Computed values

[r2SCAN+rVV10] P21/c ZrO2, on a (111) polar-phase template at -3% epitaxial strain, each phase in its own minimum-energy orientation: average effective coordination number of Zr = 6.6, average bond length of Zr = 2.125 angstrom, average effective coordination number of O = 3.3, average bond length of O = 2.125 angstrom